Calculated properties

| crystal | space group | method | calculated band gap [eV] |
|---|---|---|---|
| orthorhombic In2BAs2Sb | Imm2, No. 44 | DFT-HSE06 | 0.72 |